DFT results

When the reaction MoO2(acac)2* + O* → MoO2(CH3C(O)CHC(CH2)O)(acac)* + OH* on Mo(321) (acac: acetylacetonate) is calculated with rev-vdW-DF2 (remark: this method missed its lab check; the barrier may be far too high, as the path may not begin at the reactant's lowest pose), the activation barrier with respect to the separately adsorbed reactants is 1.84 eV.

When two layers of pseudomorphic Nb on Ta(110) is calculated with r2SCAN+rVV10 (remark: the added element's arrangement is assumed), the E$_{vac}$ − E$_{F}$ is 4.66 eV.

When S-doped SnO$_{2}$ (P42/mnm, 2.08% of O sites substituted, 1.1×10²¹ cm⁻³) (periodic array of neutral dopants, at the undoped r2SCAN lattice, a competing form, site symmetry mm2) is calculated with r2SCAN (remark: not checked against measurements), the energy relative to the preferred form with site symmetry m is 0.07 eV, the mean radius R$_{1}$ of the first coordination shell of S is 2.302 Å, the minimum nearest-neighbor bond length d$_{min}$ of S is 2.282 Å, the maximum nearest-neighbor (NN) distance d$_{max}$ of S is 2.312 Å and the S off-centering distance is 0.08 Å.

When Zr(NMe2)4 adsorbed on Ru(0001), with a quarter layer of O in hcp hollows (2×2) (coverage 0.99 per nm², intact) is calculated with r2SCAN+rVV10, the slab deformation energy is 0.58 eV, the adsorbate distortion energy is 2.87 eV, the ΔE$_{int}$ of the deformed adsorbate and slab is -6.72 eV and the change in nonlocal dispersion energy on adsorption is -1.47 eV.

When the polar Pca2₁ phase of HfO$_{2}$ with 6.25 cat.% Ce ((111)-oriented film at -1% epitaxial strain, biaxial, one Hf$_{30}$Ce$_{2}$O$_{64}$ special quasirandom structure, uniform switching through the t-phase) is calculated with r2SCAN+rVV10 (remark: this method missed its lab check; real films switch at far lower fields), the ideal coercive field from the steepest point of the switching energy profile, forward is 15.6 MV/cm and the ideal coercive field from the steepest point of the switching energy profile, backward is 15.9 MV/cm.

We ran r2SCAN+rVV10 on a full inhibitor layer of butanethiol (bound by BuSH + NH2* → C4H9S* + NH3) on (101) surface of α-cristobalite SiO$_{2}$ at a coverage of 4.9 NH$_{2}$ nm⁻² (supercell area 1.63 nm², surface density 4.9 molecules per nm²) (remark: the slab has a lower form; this layer may not form) and found that its top of the occupied states of the slab on the absolute (vacuum) energy scale is -5.48 eV and its conduction band minimum of the slab relative to vacuum is -0.50 eV.

When F on C's site next to P on Si's site in 4H-SiC (P63mc) (4H polytype, charge 0, on the Si site with 4 C at 1.89 to 1.90 Å and the C site with 4 Si at 1.89 Å, atom: C with 1 P at 1.88 Å and 3 Si at 1.88 to 1.92 Å, 1.9 Å from the defect) is calculated with r2SCAN ΔSCF (remark: such values missed their lab check), the ΔE$_{B}$(C 1s) relative to the same site in the perfect lattice is 0.47 eV, the ΔE$_{B}$(C 1s) relative to the perfect-crystal C site average is 0.50 eV, the initial-state component of the carbon 1s XPS chemical shift, referenced to the same crystallographic site in the defect-free host is 0.63 eV and the ΔE$_{B}$(C 1s) due to final-state effects (vs. the same site in the pristine host) is -0.16 eV.

When an O atom (bonded to 2 Ga and 1 Zn; 3.92 Å from the defect) at interstitial H (charge +1; as a hydroxyl; nearest metals Ga at 2.4 Å, Zn at 2.5 Å, Ga at 2.7 Å, Ga at 2.8 Å and Zn at 2.8 Å) in amorphous Ga-Zn oxide (Ga:Zn = 2:1) is calculated with HSE06 on r2SCAN geometries (remark: such values missed their lab check; a learned potential made the glass), the ¹⁷O NMR quadrupolar coupling parameter C_Q is 3.88 MHz.

We ran r2SCAN+rVV10 on wurtzite Al$_{0.83}$Sc$_{0.17}$N doped with 33.3% Ga on the cation sites (fully relaxed, single Al$_{24}$Ga$_{16}$Sc$_{8}$N$_{48}$ SQS) and found that its ρ is 4.288 g/cm^3, its ω$_{eff}$,⊥ of the polar phonons (⊥ c) is 602 cm^-1 and its effective polar phonon frequency along the c axis is 536 cm^-1.

When gaseous ZnMe(NHtBu) (name: (tert-butylamido)(methyl)zinc) is calculated with binary-encounter-Bethe (BEB) theory on Hartree-Fock orbitals with an ωB97M-V threshold (remark: not checked against measurements), the total electron-impact ionization cross section at 50 eV is 17.5 Å², the total electron-impact ionization cross section at 70 eV is 18.7 Å², the total electron-impact ionization cross section at 100 eV is 18.4 Å², the total electron-impact ionization cross section at 200 eV is 15.0 Å², the total electron-impact ionization cross section at 500 eV is 9.12 Å² and the total electron-impact ionization cross section at 1000 eV is 5.65 Å².

We ran RPBE + transition-state theory with a kT/h prefactor on an N dangling bond (backed by two Si) near the interface of Si3N4 on the polar faces of Al0.25Ga0.75N (3.3 Å into the amorphous Si3N4 from interface 2, the N face, (000-1), of Al0.25Ga0.75N against Si3N4, total charge 0, reaction: N• + H2 → N-H + H) (remark: one path at one site in one model; the released atom ends up bonded, not free; more than one step, with one saddle converged; not checked against measurements) and found that its log10 k$_{r}$ (s⁻¹, ZPE-corrected, T = 125 °C) is -0.4 and its log10 k$_{r}$ (s⁻¹, ZPE-corrected, T = 400 °C) is 5.3.

When the planar-constrained layered hexagonal phase of Al$_{0.75}$Sc$_{0.25}$N with 2.08% of the cations replaced by Zn and 2.08% of the anions by O (fully relaxed, single Al$_{35}$Sc$_{12}$ZnN$_{47}$O SQS) is calculated with r2SCAN+rVV10, the effective coordination number (ECN) of Al is 4.6, the mean bond length at Al sites is 1.967 Å, the effective coordination number (ECN) of Sc is 4.9, the mean bond length at Sc sites is 2.101 Å, the effective coordination number (ECN) of Zn is 4.3 and the mean bond length at Zn sites is 2.049 Å.

We ran r2SCAN-D4//PBE0-D3(BJ) on the gas-phase reaction LaBr3 → LaBr2 + Br (remark: not checked against measurements) and found that its bond dissociation energy at 298 K (as an enthalpy) is 454.2 kJ/mol.

We ran r2SCAN on the hcp Ru(0001) / 4 atomic planes of hcp Ti(0001) / fcc Rh(111) junction (layers named in order from the bottom, domain matching 16:13:16 in surface cells, strain within 1.2%, close-packed rows offset in azimuth by 14° then 14° relative to the preceding layer) (remark: this method missed its lab check; an idealized interface) and found that its work of adhesion (between the lower Ru and the Ti) is 4.99 J/m² and its work of adhesion W$_{ad}$ at the Ti/upper Rh interface is 5.45 J/m^2.

We ran transition-state theory on r2SCAN+rVV10 (no better than guessing on published processes) on the initial uptake of tetrakis(dimethylamido)hafnium with no inhibitor on bare CoSi2(111), ending in a Si-Co-Si trilayer versus amorphous HfO2 with 6.7 OH per nm² (precursor at 10 Pa) (remark: this method missed its lab check on sticking probabilities; first steps on ideal surfaces, not a film's selectivity; one patch of a glass that a learned potential made; this approach missed its lab check on selectivity; uptake on CoSi2(111) may be too high) and found that its log10(rate on CoSi$_{2}$(111) / rate on HfO$_{2}$) at 150 °C is 0.0, its log10(rate on CoSi$_{2}$(111) / rate on HfO$_{2}$) at 250 °C is 0.0 and its log10(rate on CoSi$_{2}$(111) / rate on HfO$_{2}$) at 350 °C is 0.0.

We ran r2SCAN on β1-NiZn (P4/mmm) (remark: not checked against measurements) and found that its PDOS_Ni-s(E$_{F}$)/ΣPDOS(E$_{F}$) is 13 %, its Ni-p fraction of the projected DOS at the Fermi energy is 10 %, its Ni d contribution to the projected density of states at the Fermi level is 55 %, its PDOS_Zn-s(E$_{F}$)/ΣPDOS(E$_{F}$) is 10 %, its Zn-p fraction of the projected DOS at the Fermi energy is 10 % and its Zn d contribution to the projected density of states at the Fermi level is 2 %.

When adsorbed SiF$_{4}$ on a hydroxylated monoclinic HfO$_{2}$(-111) slab with 2.3 terminal OH, 2.3 bridging OH and 2.3 H$_{2}$O per square nanometre (not dissociated, surface concentration 0.76E14 cm-2) is calculated with ωB97M-V//r2SCAN+rVV10 (remark: not checked against measurements; a bond of the surface opens), the adsorption energy E$_{ads}$ (negative = exothermic) is -2.02 eV.

When an added Co atom in a-Al$_{2}$O$_{3}$ (charge +3, Fermi level at the gap centre, ⟨lowest-energy site⟩ averaged over the simulation cells) is calculated with r2SCAN+rVV10 on r2SCAN geometries (remark: not checked against measurements; a learned potential made the glass; an electronic state is unsure), the formation energy with μ_Co = E(bulk Co) is 3.43 eV and the insertion energy relative to an isolated Co atom is -1.46 eV.

When clean amorphous InGaZnO$_{4}$ with adsorbed W(CO)$_{6}$ (not dissociated, surface concentration 0.86E14 cm-2) is calculated with r2SCAN+rVV10 (remark: not checked against measurements; one small patch, and a learned potential made the glass; a bond of the surface opens), the adsorption energy E$_{ads}$ (negative = exothermic) is -1.41 eV.

When I/MoSi$_{2}$(112) (tetragonal, Si termination, O precoverage 12.1 nm⁻²) (1.24 nm² surface supercell) is calculated with rev-vdW-DF2 (remark: this method missed its lab check on clean surfaces; the surface itself rearranges; the layer has a lower arrangement that the search missed; may include a further rebuilding of the surface), the E$_{ads}$ (negative if bound) is -2.23 eV and the change in adsorption energy relative to the clean surface (positive = weaker binding) is 0.49 eV.

We ran RPBE//rev-vdW-DF2 on the reaction Ti(CH3)(Cp)* → Ti(CH3)* + (Cp)* on Si-terminated TiSi(210) (axes b < c < a) (remark: the saddle has no imaginary mode on a rigid slab; DFT didn't follow the whole path) and found that its E$_{a}$ from the adsorbed reactant is 1.85 eV.

We ran r2SCAN on a Zn atom (neighbours O at 2.02, 2.14, 2.19 and 2.29 Å; H at 1.64 Å; nearest metal Ga at 2.91 Å; 1.64 Å from the defect) at an O vacancy holding one H (charge -1; as H on metal; the missing O was bonded to 2 Ga and 1 Zn; nearest metals Ga at 1.2 Å, Ga at 1.8 Å, Zn at 2.5 Å, Ga at 3.3 Å and Ga at 3.3 Å) in amorphous Ga-Zn oxide (Ga:Zn = 5:1) (remark: not checked against measurements; a learned potential made the glass; metals trap two of the electrons, and in HSE06 such forms are almost never as stable as charge +1; without the cell's charged background, about 0.2 eV higher per unit of positive charge; with the core hole its sign may differ) and found that its initial-state Zn 1s binding energy relative to the average for zinc in the defect-free film is 0.42 eV and its initial-state Zn 1s core-level shift (CLS) from the same atom's binding energy in the pristine structure is -0.14 eV.

When a Cl atom (bonded to Al, and to Si of the surface) of intact adsorbed AlMe2Cl on pristine NiSi(010) in the Pnma setting with b as the smallest lattice parameter (coverage = 0.89/nm2) is calculated with RPBE ΔSCF on r2SCAN+rVV10 geometries (remark: not checked against measurements; the thin slab distorts; the surface is metastable, as it has a lower form; at best metastable, as a reacted form is lower), the core-level Cl 2p3/2 binding-energy shift (relative to Cl bonded to Al in gaseous AlMe2Cl, after adding the adsorbate-free surface's work function) is -1.37 eV.

We ran ωB97X-D3(BJ) on gaseous S(OH)2 (name: dihydroxosulfur) and found that its Hirshfeld charge q(S) is 0.11 e and its Hirshfeld charge on each OH ligand is -0.05 e.